reaction cyclo[C(CC)CCCHCHCH]* → cyclo[C(C)CCCHCHCH]* + C* on Ru(10-15) / optB88-vdW//rev-vdW-DF2 (remark: the same calculation in rev-vdW-DF2 missed its lab check) / activation energy from the adsorbed reactant: 1.50 eV
low-cristobalite SiO2(101) (single-silanol coverage: 4.9 nm⁻²), gain peak (mostly the O-H stretch of hydrogen-bonded OH bonded to Si) in the infrared difference spectrum (after less before, reacting groups only, field normal to the surface, 20 cm-1 line width) of the step O-HfCl3* + H2O → O-HfCl2(OH)* + HCl (earlier: HfCl4 binds at O-H and loses Cl as HCl), slab model with a cell area of 1.6 nm² / r²SCAN+rVV10 (remark: such values missed their lab check in r2SCAN+rVV10; the product may have lower forms) / harmonic normal-mode frequency: 3408 1/cm
silicon (Si) (Fd-3m, cubic), silicon vacancy at the full screw dislocation, Burgers vector 1/2⟨110⟩, line along ⟨110⟩, core structure: glide set, reconstructed with a double period, one defect per 15.4 Å of line / HSE06 on r²SCAN geometries (remark: the same calculation in r2SCAN missed its lab check; the clean core has a lower form) / defect–dislocation binding energy for q = 0, positive for attraction: 2.60 eV
InGaZnO4 (amorphous, quench rate = 270 K/ps), O atom (bonded to 3 In and 1 Zn; 3.00 Å from the defect) at an O vacancy (charge +2; the missing O was bonded to 1 In, 1 Ga and 1 Zn; nearest metals Zn at 2.1 Å, In at 2.5 Å, Ga at 3.0 Å, Ga at 3.1 Å and Ga at 3.5 Å) / DFT-r2SCAN (remark: such values missed their lab check; a learned potential made the glass) / oxygen-17 quadrupolar coupling C_Q: 2.07 MHz / quadrupolar asymmetry: 0.65
hydroxylated m-HfO2(001) (7.6 bridging OH/nm²) after adsorption of 1.9 HCl/nm², in-plane supercell area: 1.05 nm2 / r²SCAN+rVV10 (remark: from a provisional projection) / mean H-O ICOHP for added H bonded to 1 O: -9.09 eV / mean ICOBI per H–O bond, added H with 1 O neighbours: 0.76
bare Mo(110), reaction MoCl5 → MoCl4* + Cl* at a full inhibitor layer of N,N-dimethylaniline (bound by PhNMe2 → C8H10N* + ½ H2; 2.0 per nm²), 1.54 nm² cell, gas at 10 Pa / transition-state theory on r²SCAN+rVV10 (remark: not checked against measurements; with estimated vibrations) / log10 of the forward turnover frequency in s⁻¹ at 400 °C, neglecting the reverse reaction: 4.1